Simulation summary

formula & system & functional & remark & upper-limit estimate of log10(k∞ / s⁻¹) at T = 200 °C & upper-limit estimate of log10(k∞ / s⁻¹) at T = 300 °C & upper-limit estimate of log10(k∞ / s⁻¹) at T = 400 °C \\
\hline
gas-phase reaction Ir(EtCp)(chd) → Ir(EtCp) + chd & chd: 1,3-cyclohexadiene & a collision-limit estimate on ωB97M-V//PBE0-D3(BJ) & not checked against measurements & -28.4 & -19.7 & -13.6 \\